Computed values

When the (110) surface of Ba2GeP2 (P21/c) is calculated with DFT-r2SCAN, the specific surface energy is 0.6 J/m². We ran r²SCAN, from the Fermi surface on PdCaSr<sub>2</sub> (Pnma, orthorhombic) and found that its ⟨ω<sub>p</sub>⟩ is 2.28 eV. When Cd<sub>4</sub>SeS<sub>3</sub> (P-43m, cubic) is calculated with r²SCAN+rVV10, the average volume per atom is 26 Å³ per atom. We ran r²SCANh on TlKBr<sub>4</sub> (Pnna, orthorhombic) and found that its theoretical minimum vertical gap between the valence and conduction bands is 2.90 eV, its theoretical band gap with SOC is 2.78 eV, its mass density is 4.23 g cm⁻³ and its energy relative to competing phases is -37 meV atom⁻¹. When the (0001) lead(IV) sulfide surface (P-3m1, trigonal) is calculated with r²SCAN+rVV10, the valence band maximum below the vacuum level is 6.8 eV. We ran r²SCAN+rVV10 on BiSbTeSe<sub>2</sub> (R3m, rhombohedral) and found that its largest eigenvalue of κ<sub>lat</sub> (r2SCAN, phonon BTE, T = 300 K) is 2.15 W m⁻¹ K⁻¹. When MgScO(BO3) (Pnma) is calculated with GW (G₀W₀@r²SCAN), the theoretical band gap is 7.8 eV. When Sn<sub>2</sub>Mg<sub>4</sub>Sr (P4<sub>2</sub>/mnm, tetragonal) is calculated with r²SCAN+rVV10, the G-modulus is 25 GPa and the Young's modulus is 63 GPa. When La2Al2Sn3 (C2/m) is calculated with DFT-r2SCAN, the net magnetic moment μ is 0.0 μ_B/atom. We ran r²SCAN, harmonic on AlNaSe<sub>2</sub> (I4/mcm, tetragonal) (element: Na) and found that its r2SCAN rms vibrational amplitude of Na per Cartesian direction at 298 K is 0.217 Å. We ran r²SCAN+rVV10 on TiNb2C3 (P-3m1) and found that its compression modulus is 299 GPa. We ran DFT-r2SCAN on Hf2VIr3 (R-3m) and found that its enthalpy of formation is -0.9 eV atom⁻¹. We ran Ziman's formula (on r²SCAN's electron-phonon coupling, with PBEsol's spin-orbit correction) on Zr<sub>2</sub>SbO<sub>2</sub> (I4/mmm, tetragonal) and found that its temperature coefficient of the phonon-limited resistivity at 300 K (r2SCAN, with any spin-orbit correction) is 0.407 % per K. We ran DFT-r2SCAN on Sn<sub>4</sub>TiO<sub>10</sub> (P-42<sub>1</sub>m, tetragonal) (temperature: 300) and found that its largest eigenvalue of κ<sub>lat</sub> (r2SCAN, phonon BTE, T = 300 K) is 6.89 W m⁻¹ K⁻¹, its κ<sub>L</sub> (avg., isotopically pure, 300 K, r2SCAN-BTE) is 6.28 W m⁻¹ K⁻¹, its proportion of heat-carrying phonon scattering due to four-phonon interactions in an r2SCAN BTE calculation at 300 K is 15.3 %, its mean free path above which phonons carry half of the heat at 300 K (Boltzmann transport, r²SCAN) is 16.5 nm, its κ<sub>ph</sub>,a (300 K, r2SCAN BTE) is 6.89 W m⁻¹ K⁻¹ and its r2SCAN lattice thermal conductivity κ<sub>L</sub> in the b direction at 300 K from the phonon Boltzmann equation is 6.89 W m⁻¹ K⁻¹. We ran DFT-r2SCAN on the (20-25) magnesium zirconate surface (R-3, rhombohedral) and found that its specific surface energy is 1.3 J/m². We ran PBE0 on Lu<sub>2</sub>BaO<sub>4</sub> (Pnma, orthorhombic) and found that its net magnetic moment μ is 0.0 μ_B/atom.